Calculated properties

ordered Ga0.8Al0.2P (R3m), (11-20) surface, 3.9 Å film by r²SCAN => ionisation energy 5.9 eV
HfN3Ti2 (Immm) by GGA-PBE => E_form -1.7 eV atom⁻¹
chalcopyrite AgGaS2 (I-42d), (110) surface, 14.0 Å film by PBE0@PBE => ionisation energy 7.2 eV
AlAs3Ga2 (P3m1), (11-20) surface, 8.0 Å film by WC (remark: doubtful: it includes the strain energy of another functional's geometry) => surface energy per unit area 0.7 J/m^2
Hf2N6Nb3W (P3m1), vanadium dopant on a W site, 1 in 4 by r²SCAN (remark: doubtful: it includes the strain energy of another functional's geometry) => substitution energy -2.4 eV
hafnium diselenide (HfSe2) (P6_3/mmc), free-standing 2D crystal, 1 layer by GGA-PBE => ionisation energy 6.3 eV
Cd2SeTe2Zn (P3m1) by GGA-PBEsol => E_form -0.4 eV atom⁻¹
AlKTe2 (I4/mcm), Ge dopant on an Al site, under -2% of biaxial strain in the (001) plane, 1 in 8 by GGA-PBEsol => cell parameter a 8.335 Å, c-axis lattice parameter 6.953 Å, ⟨d⟩ from the doped site to its 4 NNs 2.743 Å, volumetric strain based on volume per atom 0.358 %